Simulation summary

compound & symmetry & method & result \\
\hline
TiSnS₄ & #10 & r²SCAN+rVV10 & mean Bader charge (Ti) 1.90 e; mean Bader charge (Sn) 1.71 e; mean Bader charge (S) -0.90 e \\
KAgFeCl5 & C2/c & r²SCAN+U+rVV10 & electron density of states mass 15 m_e; effective density of conduction states at 300 K 1.5e+21 per cm³; distance to the next conduction band of its spin 0.00 eV; hole mass 3.0 m_e; hole density of states mass 6.3 m_e; effective density of valence states at 300 K 3.9e+20 per cm³ \\
Rh₃CuIn₄ & #139 & r2SCAN meta-GGA & states at the Fermi level per eV per atom of its element (Rh 4d) 0.62; states at the Fermi level per eV per atom of its element (Cu 3d) 0.11; states at the Fermi level per eV per atom of its element (In 5s) 0.043; states at the Fermi level per eV per atom of its element (In 5p) 0.24 \\
Sc2AuAl2 & P4/mbm & r2SCAN meta-GGA & quadrupole coupling size (Al) 5.45 MHz; highest NQR line (Al) 1.63 MHz \\
Tl₂AgCo₃F₁₂ & #166 & HSE06 hybrid DFT & calculated least direct gap 2.60 eV; calculated band gap with spin-orbit coupling 2.45 eV \\
HfZrMo₄ & #216 & r2SCAN meta-GGA & states at the Fermi level 0.49 per eV per atom \\
NaBiGeO₄ & #62 & r2SCAN meta-GGA & field gradient Vzz (Na) 1.01 ×10²¹ V/m²; field gradient's asymmetry (Na) 0.47; quadrupole coupling size (Na) 2.53 MHz; highest NQR line (Na) 1.31 MHz; field gradient Vzz (Bi) 14.1 ×10²¹ V/m²; field gradient's asymmetry (Bi) 0.60 \\
perovskite YRuO₃ & - & r2SCAN meta-GGA & mean Bader basin volume (Y) 11.7 Å³; mean Bader basin volume (Ru) 11.8 Å³; mean Bader basin volume (O) 11.2 Å³ \\
CaSbO₂I & #11 & r2SCAN meta-GGA & electrons per atom (filled shells, I 5p) 5.6; band centre from the valence band top (filled shells, I 5p) -1.77 eV \\
CsKSeS & P3m1 & r²SCAN+rVV10 & distance to the next valence band 0.00 eV \\
Pb₂V₃O₉ & #9 & HSE06 hybrid DFT & sizes of the largest moments within atomic spheres (V) 0.71 μB \\
CaMg₂Si₂ & #139 & r2SCAN meta-GGA & resistivity times mean free path along worst axis 28.2 ×10⁻¹⁶ Ω m² \\
Tl₂RuBr₂F₄ & #2 & r2SCAN meta-GGA & distance to the next valence band of its spin 0.13 eV \\
KCaTiBr₆ & #15 & r²SCAN+U+rVV10 & electron density of states mass 7.9 m_e; effective density of conduction states at 300 K 5.6e+20 per cm³; distance to the next conduction band of its spin 0.00 eV; distance to the conduction bottom of the other spin 0.67 eV; hole mass 9.4 m_e; hole density of states mass 4.3 m_e \\
Ba2Pd6AlB & R-3m & r2SCAN meta-GGA & mean interband ε2 from 800 to 2500 nm 23 \\
Tl₂ZrI₄Cl₂ & #12 & r²SCAN+rVV10 & electron effective mass 1.10 electron masses \\